Calculated properties

DFT-r2SCAN run on SrAl2Sb2O7 in R32 finished: electron density of states mass = 3.4 m_e, effective density of conduction states at 300 K = 1.6e+20 per cm³, distance to the next conduction band = 1.31 eV, hole mass = 2.3 m_e, hole density of states mass = 2.4 m_e, effective density of valence states at 300 K = 9.6e+19 per cm³
DFT-r2SCAN run on Cs1 K3 O5 Sb2 in Cm, #8 finished: electron density of states mass = 3.7 m_e, effective density of conduction states at 300 K = 1.8e+20 per cm³, distance to the next conduction band = 0.06 eV, hole mass = 3.5 m_e, hole density of states mass = 4.6 m_e, effective density of valence states at 300 K = 2.4e+20 per cm³
DFT-r2SCAN run on Y3CuO6 in P-1 finished: electron density of states mass = 2.9 m_e, effective density of conduction states at 300 K = 1.2e+20 per cm³, distance to the next conduction band = 4.33 eV, hole mass = 1.7 m_e, hole density of states mass = 7.0 m_e, effective density of valence states at 300 K = 4.7e+20 per cm³
r2SCAN+rVV10 run on C7H8N2OS in P21/c finished: electron density of states mass = 7.6 m_e, effective density of conduction states at 300 K = 5.3e+20 per cm³, distance to the next conduction band = 0.00 eV, hole mass = 20 m_e, hole density of states mass = 13 m_e, effective density of valence states at 300 K = 1.1e+21 per cm³
r2SCAN+rVV10 run on lanthanum sulfobromide in P21/c, #14 finished: electron density of states mass = 2.5 m_e, effective density of conduction states at 300 K = 9.9e+19 per cm³, distance to the next conduction band = 0.18 eV, hole mass = 1.3 m_e, hole density of states mass = 5.4 m_e, effective density of valence states at 300 K = 3.1e+20 per cm³
DFT-r2SCAN run on lithium platinum titanium oxide (Li4PtTiO6) in C2, #5 finished: electron density of states mass = 12 m_e, effective density of conduction states at 300 K = 1.1e+21 per cm³, distance to the next conduction band = 0.01 eV, hole mass = 3.4 m_e, hole density of states mass = 3.6 m_e, effective density of valence states at 300 K = 1.7e+20 per cm³
DFT-r2SCAN run on copper zinc vanadium oxide (CuZnV2O7) in C2, #5 finished: electron density of states mass = 3.1 m_e, effective density of conduction states at 300 K = 1.4e+20 per cm³, distance to the next conduction band of its spin = 0.09 eV, distance to the conduction bottom of the other spin = 1.05 eV, hole mass = 18 m_e, hole density of states mass = 8.4 m_e
DFT-r2SCAN run on delafossite LuAgO2 finished: electron density of states mass = 0.59 m_e, effective density of conduction states at 300 K = 1.1e+19 per cm³, distance to the next conduction band = 3.86 eV, hole mass = 1.0 m_e, hole density of states mass = 4.4 m_e, effective density of valence states at 300 K = 2.3e+20 per cm³
DFT-r2SCAN run on LiCmOSe in P4/nmm, #129 finished: electron density of states mass = 0.41 m_e, effective density of conduction states at 300 K = 6.5e+18 per cm³, distance to the next conduction band of its spin = 0.32 eV, hole mass = 1.0 m_e, hole density of states mass = 4.5 m_e, effective density of valence states at 300 K = 2.4e+20 per cm³
r2SCAN+rVV10 run on K2Na2HgAs2 in R-3m finished: electron density of states mass = 0.27 m_e, effective density of conduction states at 300 K = 3.4e+18 per cm³, distance to the next conduction band = 2.00 eV, hole mass = 3.3 m_e, hole density of states mass = 5.6 m_e, effective density of valence states at 300 K = 3.4e+20 per cm³
r2SCAN+rVV10 run on K3 Po1 Se3 Ta1 in R3m, #160 finished: electron density of states mass = 2.5 m_e, effective density of conduction states at 300 K = 1e+20 per cm³, distance to the next conduction band = 0.00 eV, hole mass = 1.5 m_e, hole density of states mass = 3.1 m_e, effective density of valence states at 300 K = 1.3e+20 per cm³
r2SCAN+rVV10 run on Tl2SrBr4 in C2/m finished: electron density of states mass = 1.3 m_e, effective density of conduction states at 300 K = 3.9e+19 per cm³, distance to the next conduction band = 0.34 eV, hole mass = 1.8 m_e, hole density of states mass = 4.6 m_e, effective density of valence states at 300 K = 2.4e+20 per cm³
DFT-r2SCAN run on O8 Rb1 Se2 Tl3 in P-3m1, #164 finished: electron density of states mass = 1.0 m_e, effective density of conduction states at 300 K = 2.7e+19 per cm³, distance to the next conduction band = 0.68 eV, hole mass = 3.2 m_e, hole density of states mass = 6.6 m_e, effective density of valence states at 300 K = 4.2e+20 per cm³
DFT-r2SCAN run on Na4CdZnSi4O12 in C2 finished: electron density of states mass = 0.53 m_e, effective density of conduction states at 300 K = 9.7e+18 per cm³, distance to the next conduction band = 1.38 eV, hole mass = 6.5 m_e, hole density of states mass = 8.5 m_e, effective density of valence states at 300 K = 6.2e+20 per cm³
DFT-r2SCAN run on langbeinite-type K2Zn2Be3F12 finished: electron density of states mass = 0.60 m_e, effective density of conduction states at 300 K = 1.2e+19 per cm³, distance to the next conduction band = 1.24 eV, hole mass = 6.7 m_e, hole density of states mass = 14 m_e, effective density of valence states at 300 K = 1.3e+21 per cm³
r2SCAN+U run on Co1 Li1 O9 P3 in P212121, #19 finished: electron density of states mass = 17 m_e, effective density of conduction states at 300 K = 1.8e+21 per cm³, distance to the next conduction band of its spin = 0.00 eV, distance to the conduction bottom of the other spin = 1.43 eV, hole mass = 7.0 m_e, hole density of states mass = 3.5 m_e
r2SCAN+U run on cobalt protactinium oxide (Co2PaO4) in Imma, #74 finished: electron density of states mass = 3.6 m_e, effective density of conduction states at 300 K = 1.7e+20 per cm³, distance to the next conduction band of its spin = 0.09 eV, distance to the conduction bottom of the other spin = 0.00 eV, hole mass = 4.8 m_e, hole density of states mass = 4.8 m_e
DFT-r2SCAN run on zinc monosulfide in P3m1, #156 finished: electron density of states mass = 0.20 m_e, effective density of conduction states at 300 K = 2.3e+18 per cm³, distance to the next conduction band = 0.01 eV, hole mass = 1.3 m_e, hole density of states mass = 1.8 m_e, effective density of valence states at 300 K = 6.3e+19 per cm³; vs measured: ZnS (phase not stated): hole mass 0.58 m_e (300 K, zincblende and wurtzite not distinguished)
r2SCAN+rVV10 run on rubidium mercury titanium sulfide (Rb2HgTiS4) in Fddd, #70 finished: electron density of states mass = 6.2 m_e, effective density of conduction states at 300 K = 3.9e+20 per cm³, distance to the next conduction band = 0.00 eV, hole mass = 1.2 m_e, hole density of states mass = 2.3 m_e, effective density of valence states at 300 K = 8.6e+19 per cm³
r2SCAN+U run on ZnNiF4 in C2/c finished: electron density of states mass = 0.48 m_e, effective density of conduction states at 300 K = 8.4e+18 per cm³, distance to the next conduction band of its spin = 0.42 eV, hole mass = 10 m_e, hole density of states mass = 14 m_e, effective density of valence states at 300 K = 1.3e+21 per cm³
r2SCAN+U run on lithium manganese iridium oxide (Li2MnIrO6) in C2, #5 finished: electron density of states mass = 7.3 m_e, effective density of conduction states at 300 K = 4.9e+20 per cm³, distance to the next conduction band of its spin = 0.21 eV, hole mass = 3.8 m_e, hole density of states mass = 7.1 m_e, effective density of valence states at 300 K = 4.7e+20 per cm³
DFT-r2SCAN run on S4 Si1 Zn2 in I-42m, #121 finished: electron density of states mass = 0.40 m_e, effective density of conduction states at 300 K = 6.3e+18 per cm³, distance to the next conduction band = 0.25 eV, hole mass = 0.96 m_e, hole density of states mass = 1.4 m_e, effective density of valence states at 300 K = 4.3e+19 per cm³
DFT-r2SCAN run on Ba1 Cu1 F1 Te1 in P4/nmm, #129 finished: electron density of states mass = 0.44 m_e, effective density of conduction states at 300 K = 7.2e+18 per cm³, distance to the next conduction band = 0.74 eV, hole mass = 0.77 m_e, hole density of states mass = 2.9 m_e, effective density of valence states at 300 K = 1.2e+20 per cm³
r2SCAN+U run on Ni3Sb4O6F6 in I-43m finished: electron density of states mass = 0.86 m_e, effective density of conduction states at 300 K = 2e+19 per cm³, distance to the next conduction band of its spin = 0.00 eV, hole mass = 12 m_e, hole density of states mass = 17 m_e, effective density of valence states at 300 K = 1.7e+21 per cm³
DFT-r2SCAN run on Zr3Pd4Sb4 in I-42m finished: electron density of states mass = 1.1 m_e, effective density of conduction states at 300 K = 2.8e+19 per cm³, distance to the next conduction band = 0.00 eV, hole mass = 0.66 m_e, hole density of states mass = 2.6 m_e, effective density of valence states at 300 K = 1.1e+20 per cm³
r2SCAN+U+rVV10 run on cesium strontium chromium chloride (CsSrCrCl6) in P312, #149 finished: electron density of states mass = 9.9 m_e, effective density of conduction states at 300 K = 7.8e+20 per cm³, distance to the next conduction band of its spin = 0.00 eV, distance to the conduction bottom of the other spin = 1.35 eV, hole mass = 21 m_e, hole density of states mass = 11 m_e
DFT-r2SCAN run on BiCmV2O8 in I-4m2 finished: electron density of states mass = 0.97 m_e, effective density of conduction states at 300 K = 2.4e+19 per cm³, distance to the next conduction band of its spin = 0.51 eV, distance to the conduction bottom of the other spin = 0.12 eV, hole mass = 6.0 m_e, hole density of states mass = 5.2 m_e
r2SCAN+rVV10 run on Cs4KNaSb2 in P-6m2 finished: electron density of states mass = 0.20 m_e, effective density of conduction states at 300 K = 2.2e+18 per cm³, distance to the next conduction band = 1.45 eV, hole mass = 3.3 m_e, hole density of states mass = 5.7 m_e, effective density of valence states at 300 K = 3.4e+20 per cm³
DFT-r2SCAN run on potassium lithium technetium fluoride (KLiTcF6) in P-31c, #163 finished: electron density of states mass = 25 m_e, effective density of conduction states at 300 K = 3.1e+21 per cm³, distance to the next conduction band of its spin = 0.00 eV, distance to the conduction bottom of the other spin = 1.38 eV, hole density of states mass = 22 m_e, effective density of valence states at 300 K = 2.7e+21 per cm³
r2SCAN+U+rVV10 run on Cs3RbCr2Br9 in P-3m1 finished: electron density of states mass = 1.3 m_e, effective density of conduction states at 300 K = 3.9e+19 per cm³, distance to the next conduction band of its spin = 0.06 eV, distance to the conduction bottom of the other spin = 2.31 eV, hole mass = 1.5 m_e, hole density of states mass = 2.1 m_e
DFT-r2SCAN run on Ba(ClO4)2·3H2O in P63/m, #176 finished: electron density of states mass = 0.55 m_e, effective density of conduction states at 300 K = 1e+19 per cm³, distance to the next conduction band = 0.91 eV, hole mass = 8.7 m_e, hole density of states mass = 13 m_e, effective density of valence states at 300 K = 1.2e+21 per cm³
r2SCAN+rVV10 run on C14H10FNO2 in P21, #4 finished: electron density of states mass = 6.6 m_e, effective density of conduction states at 300 K = 4.2e+20 per cm³, distance to the next conduction band = 0.00 eV, hole mass = 3.7 m_e, hole density of states mass = 6.5 m_e, effective density of valence states at 300 K = 4.1e+20 per cm³